DFT results

crystal & space group & system & functional & remark & log10 permeability in atoms/(m·s) at 100 °C & log10 permeability in atoms/(m·s) at 400 °C & log10 permeability in atoms/(m·s) at 800 °C \\
\hline
TiSi2 & Fddd & He migration by the interstitial mechanism, with a the shortest axis and c the longest, in the fastest direction, along [001], under 1 bar of He, as if the solution stayed dilute and no compound formed & r2SCAN + harmonic transition-state theory & not checked against measurements & -40.9 & -15.3 & -3.4 \\
Rh & Fm-3m, cubic & migration of the N interstitial, P_N2 = 1 bar, hypothetical dilute solution with compound formation suppressed & PBEsol + harmonic transition-state theory on rescaled r2SCAN geometries and vibrations & the same calculation in r2SCAN missed its lab check on diffusivities & -21.9 & -4.0 & 4.3 \\